DFT results

When In3AlSbP2As in Ima2 (-2% biaxial strain in the (001) plane) is calculated with CHGNet 0.3.0 (machine-learned potential), the volume is 27.2 Å³ per atom.
We ran PBEsol+D3(BJ) on Hg₅MgTe₆ in P3m1 (+1% uniaxial strain along [11-20]) and found that its volume is 32.6 Å³ per atom.